DFT results

r2SCAN+rVV10 run on Rb₂AgScCl₆ (No. 225) finished: heat of formation = -2.12 eV atom⁻¹